{"formula": "tetragonal (P42/nmc) ZrO2", "case": "clamped to the polar phase's (101) plane at -1% biaxial strain, in its own lowest orientation", "xc": "r2SCAN+rVV10", "effective coordination number around Zr": 6.7, "average bond distance of Zr to its bonded neighbors [Å]": 2.150, "effective coordination number around O": 3.3, "average bond distance of O to its bonded neighbors [Å]": 2.150}
{"formula": "TiO2 (rutile phase, 8-f.u. supercell, 6 Ti replaced with Zr)", "case": "one SQS supercell relaxed to zero stress, Cm symmetry", "xc": "r2SCAN+rVV10", "remark": "not checked against measurements", "effective number of nearest neighbors around Zr": 6, "maximum atomic displacement of Zr relative to its ideal position [Å]": 0.09, "maximum atomic displacement of O relative to its ideal position [Å]": 0.14}
{"formula": "a (110) superlattice of rutile TiO2 and ZrO2", "case": "1 and 3 cation planes in turn, stress-free, space group Pm", "xc": "r2SCAN+rVV10", "remark": "not checked against measurements", "effective number of nearest neighbors around Zr": 6, "maximum atomic displacement of Zr relative to its ideal position [Å]": 0.09, "maximum atomic displacement of O relative to its ideal position [Å]": 0.15}
{"formula": "monoclinic (P21/c) ZrO2 with Se on 1.56% of the anion sites", "case": "Zr32O63Se periodic cell, no epitaxial constraint, relaxed lattice", "xc": "r2SCAN+rVV10", "effective coordination number around Zr": 6.7, "average bond distance of Zr to its bonded neighbors [Å]": 2.148, "effective coordination number around O": 3.4, "average bond distance of O to its bonded neighbors [Å]": 2.147, "effective coordination number around Se": 3.8, "average bond distance of Se to its bonded neighbors [Å]": 2.587}
{"formula": "monoclinic (P21/c) HfO2 with Zr on 25% of the cation sites, with the dopants filling adjacent cation planes in turn, normal to the polar phase's c axis", "case": "stress-free, Hf24Zr8O64 cell", "xc": "r2SCAN+rVV10", "effective coordination number around Zr": 6.7, "average bond distance of Zr to its bonded neighbors [Å]": 2.139, "effective coordination number around Hf": 6.7, "average bond distance of Hf to its bonded neighbors [Å]": 2.127, "effective coordination number around O": 3.4, "average bond distance of O to its bonded neighbors [Å]": 2.131}
{"formula": "vacancy-compensated N-doped ZrO2 in the antipolar Pbca phase (anion sites 3.12% N, O sites 1.56% vacant)", "case": "Zr32O61N2 periodic cell, no epitaxial constraint, relaxed lattice", "xc": "r2SCAN+rVV10", "effective coordination number around Zr": 6.7, "average bond distance of Zr to its bonded neighbors [Å]": 2.149, "effective coordination number around O": 3.4, "average bond distance of O to its bonded neighbors [Å]": 2.148, "effective coordination number around N": 3.8, "average bond distance of N to its bonded neighbors [Å]": 2.132}
{"formula": "RP-type layered perovskite Ba2ZrO4", "case": "(001) film, 0% epitaxial strain, I4/mmm structure", "xc": "r2SCAN+rVV10", "remark": "not checked against measurements; functionals give different space groups", "effective number of nearest neighbors around Zr": 6, "maximum atomic displacement of Zr relative to its ideal position [Å]": 0.00, "maximum atomic displacement of O relative to its ideal position [Å]": 0.04}
{"formula": "P21/c-phase ZrO2 with an uncompensated oxygen-vacancy concentration of 6.25% of oxygen sites", "case": "Zr32O60 periodic cell, no epitaxial constraint, relaxed lattice", "xc": "r2SCAN+rVV10", "effective coordination number around Zr": 6.3, "average bond distance of Zr to its bonded neighbors [Å]": 2.139, "effective coordination number around O": 3.4, "average bond distance of O to its bonded neighbors [Å]": 2.139}
{"formula": "monoclinic (P21/c) ZrO2 with N on 3.12% of the anion sites and compensating vacancies on 1.56% of the O sites", "case": "clamped to the polar phase's (001) plane at -2% biaxial strain, in its own lowest orientation, Zr32O61N2 cell", "xc": "r2SCAN+rVV10", "effective coordination number around Zr": 6.6, "average bond distance of Zr to its bonded neighbors [Å]": 2.122, "effective coordination number around N": 3.8, "average bond distance of N to its bonded neighbors [Å]": 2.128, "effective coordination number around O": 3.4, "average bond distance of O to its bonded neighbors [Å]": 2.122}
{"formula": "tetragonal (P42/nmc) ZrO2 with uncompensated vacancies on 1.56% of the O sites", "case": "clamped to the polar phase's (111) plane at -2% biaxial strain, in its own lowest orientation, Zr32O63 cell", "xc": "r2SCAN+rVV10", "effective coordination number around Zr": 6.6, "average bond distance of Zr to its bonded neighbors [Å]": 2.148, "effective coordination number around O": 3.3, "average bond distance of O to its bonded neighbors [Å]": 2.147}
{"formula": "tetragonal (P42/nmc) ZrO2 with N on 3.12% of the anion sites and F on 3.12% of the anion sites", "case": "Zr32O60N2F2 periodic cell, no epitaxial constraint, relaxed lattice", "xc": "r2SCAN+rVV10", "effective coordination number around Zr": 6.6, "average bond distance of Zr to its bonded neighbors [Å]": 2.155, "effective coordination number around O": 3.3, "average bond distance of O to its bonded neighbors [Å]": 2.155, "effective coordination number around N": 3.8, "average bond distance of N to its bonded neighbors [Å]": 2.114}
{"formula": "RP-type layered perovskite Sr3Zr2O7", "case": "(001) film at -2% biaxial strain, space group Cmc21", "xc": "r2SCAN+rVV10", "remark": "not checked against measurements", "effective number of nearest neighbors around Zr": 6, "maximum atomic displacement of Zr relative to its ideal position [Å]": 0.06, "maximum atomic displacement of O relative to its ideal position [Å]": 0.50}
{"formula": "TiO2 (rutile phase, 8-f.u. supercell, 2 Ti replaced with Zr)", "case": "SG P1, 1 SQS cell, unstressed", "xc": "r2SCAN+rVV10", "remark": "not checked against measurements", "effective number of nearest neighbors around Zr": 6, "maximum atomic displacement of Zr relative to its ideal position [Å]": 0.05, "maximum atomic displacement of O relative to its ideal position [Å]": 0.14}
{"formula": "monoclinic HfO2 (P21/c), 75% Zr on cation sites, with adjacent dopant planes stacked along the polar phase's c axis", "case": "Zr24Hf8O64 periodic cell, no epitaxial constraint, relaxed lattice", "xc": "r2SCAN+rVV10", "effective coordination number around Zr": 6.7, "average bond distance of Zr to its bonded neighbors [Å]": 2.141, "effective coordination number around Hf": 6.7, "average bond distance of Hf to its bonded neighbors [Å]": 2.129, "effective coordination number around O": 3.4, "average bond distance of O to its bonded neighbors [Å]": 2.139}
{"formula": "rutile TiO2/ZrO2 (100) superlattice", "case": "2 and 1 cation planes in turn, stress-free, space group Pnn2", "xc": "r2SCAN+rVV10", "remark": "not checked against measurements; the rutile cell can't hold a distortion that may lower it", "effective number of nearest neighbors around Zr": 6, "maximum atomic displacement of Zr relative to its ideal position [Å]": 0.01, "maximum atomic displacement of O relative to its ideal position [Å]": 0.10}
{"formula": "polar orthorhombic (Pca21) ZrO2 with S on 6.25% of the anion sites", "case": "stress-free, Zr32O60S4 cell", "xc": "r2SCAN+rVV10", "effective coordination number around Zr": 6.5, "average bond distance of Zr to its bonded neighbors [Å]": 2.160, "effective coordination number around O": 3.4, "average bond distance of O to its bonded neighbors [Å]": 2.153, "effective coordination number around S": 3.7, "average bond distance of S to its bonded neighbors [Å]": 2.555}